[r2SCAN molecular dynamics] pristine (100)-oriented Si₀.₅Ge₀.₅ surface with p(2×2)-ordered asymmetric dimers, recoil ejection of Si from the surface, kick along the outward normal to the Si atom, which has 2 Si-Ge and 1 Si-Si bonds to the surface and lies 0.90 Å below the highest atom, 1.22 nm² cell at 0 K, one trajectory after a recoil of 6.718 eV: strongest attractive force pulling the silicon atom back towards the surface = 2.72 eV/Å, outward normal displacement of Si at peak force = 0.71 Å, zenith angle of the direction of travel as the ejected Si clears the surface = 32 deg, kinetic energy of the outgoing silicon atom transverse to the surface normal as it comes free = 0.06 eV, Ek(slab) when the Si gets clear of the surface = 0.44 eV, maximum atomic displacement in the slab as the Si atom clears the surface = 0.34 Å